Calculations on PdSnS(001) (P2<sub>1</sub>3) (12.2 Å thick film) with HSE06 yield a calculated minimum direct band gap of 0.724 eV.
Calculations on the (001) surface of low-temperature orthorhombic NaCN (Pmmn) (14.6 Å film) with LDA (remark: doubtful: it includes the strain energy of another functional's geometry) yield a surface formation energy of 0.60 J/m^2.
Calculations on CoPSe(001) (Pbca) (5.5 Å thick film) with HLE16 yield an EA of 6.02 eV.
Calculations on Ti<sub>3</sub>Pt<sub>2</sub>NiSi<sub>3</sub> (Imm2) with PBEsol yield a Hill-averaged shear modulus G<sub>H</sub> of 80.15 GPa, a Hill-averaged Young's modulus of 208.7 GPa, a ν (Hill average) of 0.302, a longitudinal wave velocity of the polycrystalline aggregate of 5.971 km s⁻¹ and a transverse acoustic velocity v<sub>T</sub> in polycrystalline form of 3.181 km s⁻¹.
With r2SCAN+rVV10, we obtain for Ti<sub>12</sub>CuNi<sub>3</sub> (I4/mmm) a V/N of 15.1 A^3/atom.
Calculations on a sheet of GeBi2Se4 (R-3m) (2 layers) with HSE06 yield a calculated energy gap of 0.98 eV.
Calculations on WTi<sub>2</sub>VO<sub>8</sub> (Cmmm) with r2SCAN (remark: not the ground state) yield a lattice parameter along the a axis of 6.523 Å, a b of 6.603 Å, a c-axis lattice parameter of 5.939 Å, a density of 5.953 g/cm3, a mean nearest-neighbour (NN) spacing of 1.930 Å and a smallest interatomic separation of 1.911 Å.
Calculations on MgLaSc₂Pd₄ (R3̄m) with r2SCAN yield a lattice parameter along the a axis of 4.561 Å and a c-axis lattice parameter of 26.40 Å.
Calculations on 1T'-MoTe<sub>2</sub> with PBEsol+DMFT yield a maximum long-time d-shell magnetic moment in the paramagnetic phase of 0.085 Bohr magnetons, a largest instantaneous d-shell magnetic moment of 1.753 Bohr magnetons and a quasiparticle mass renormalisation of 1.063.
Calculations on a Be-on-Si substitution in YSi<sub>2</sub> (P6/mmm) (1 in every 16 substituted) with r2SCAN+SOC yield a substitution energy E<sub>sub</sub> of -0.79 eV.
With DD-r2SCANH, we obtain for RbCl2 (I4/mmm) a calculated max. energy gap near E<sub>F</sub> of 4.982 eV and a calculated ε(lowest unoccupied) − ε(highest occupied) of 4.982 eV.
With MACE-MPA-0 (machine-learned potential), we obtain for neutral antisite P on the S sublattice in UPS (P4/nmm) (24-atom host supercell, chemical potentials taken from the elemental phases) a formation energy of 1.08 eV.
With PBEsol+D3(BJ), we obtain for InGa7As3Sb5 (Pm) a calculated ε(lowest unoccupied) − ε(highest occupied) of 0.000 eV.
Calculations on VWRu (P4/nmm) with PBEsol yield a heat of formation of -0.07 eV/atom.
With PBEsol, we obtain for a (100) film of CaRuP (about 12 Å thick (on the ordered crystal's own axes)) a density of states N(E) averaged over approximately E<sub>F</sub> ± 0.2 eV of 0.762 states/eV per atom.
Calculations on a sheet of Pt3NiO8 (R-3m) (2 layers) with r2SCAN+rVV10 yield an ionization potential of 7.55 eV.
Calculations on HfSiTe (P4/nmm) with LAK yield a density of states N(E) averaged over approximately E<sub>F</sub> ± 0.4 eV of 0.173 states/eV per atom.
With PBEsol, we obtain for a S-on-O substitution (6-fold site) in Ac<sub>2</sub>O<sub>3</sub> (P-3m1) (1 in every 27 substituted) a calculated max. energy gap near E<sub>F</sub> of 3.380 eV and a calculated ε(lowest unoccupied) − ε(highest occupied) of 3.380 eV.
Calculations on Sr<sub>5</sub>Pb<sub>3</sub>F (Fmmm) with PBEsol yield a density of states N(E) averaged over approximately E<sub>F</sub> ± 0.4 eV of 0.589 states/eV per atom.
Calculations on Hf<sub>7</sub>TiTa<sub>4</sub>Fe<sub>4</sub> (C2/m) with r2SCAN yield a heat of formation of 0.02 eV/atom.
With TASK, we obtain for Mg<sub>2</sub>AgGaSe<sub>2</sub>S<sub>2</sub> (Fmm2) a median energy of optical excitations of 7.943 eV.
Calculations on Ba<sub>3</sub>CaSr<sub>4</sub>Cd<sub>8</sub> (R3m) with SOGGA11 yield a calculated energy gap of 0.00 eV.
Calculations on monoclinic GeO<sub>2</sub>(001) (4.4 Å thick film) with MS-B86bl yield an EA of 4.87 eV.
With PBEsol, we obtain for a neutral missing Sc atom in Y<sub>2</sub>ScZn (P4mm) (32-atom host supercell) a density of states N(E) averaged over approximately E<sub>F</sub> ± 0.4 eV of 1.263 states/eV per atom.
Calculations on a Se-on-Mo substitution (site 2 of 2) in α-NiMoO<sub>4</sub> (1 in every 4 substituted) with PBEsol yield a net spin magnetization integrated over the cell of 8 Bohr magnetons and a max. atomic spin moment m<sub>s</sub> of 1.548 Bohr magnetons.
Calculations on hexagonal Laves phase LuRe<sub>2</sub> with HSE06 (remark: doubtful: it includes the strain energy of another functional's geometry) yield a heat of formation of -0.31 eV/atom.
With PBEsol, we obtain for Zr<sub>2</sub>Cu<sub>3</sub>AgSi<sub>4</sub> (C222) (remark: doubtful: it relaxed to a cell whose proportions differ from the given one's by over 8%) a V/N of 14.7 A^3/atom.
With DD-RSH-CAM, we obtain for Sr3VSi2O8 (P-3m1) a calculated max. energy gap near E<sub>F</sub> of 5.449 eV, a calculated ε(lowest unoccupied) − ε(highest occupied) of 5.449 eV and a max. atomic spin moment m<sub>s</sub> of 2.449 Bohr magnetons.
Calculations on the (11-20) surface of CsMgTlCl6 (P312) (13.3 Å film) with HSE06 yield a surface formation energy of 0.12 J/m^2.
Calculations on In<sub>4</sub>GaP<sub>4</sub>As(100) (I-4m2) (6.2 Å thick film) with PBEsol yield a calculated energy gap of 0.26 eV.
Calculations on a Bi-on-Sb substitution in Sr<sub>3</sub>SbBr<sub>3</sub> (Pm-3m) (1 in every 4 substituted) with LAK (remark: doubtful: it includes the strain energy of another functional's geometry) yield a substitution energy E<sub>sub</sub> of 0.63 eV.
Calculations on OsRh<sub>4</sub> (C2/m) with PBEsol yield a K<sub>0</sub> of 319 GPa.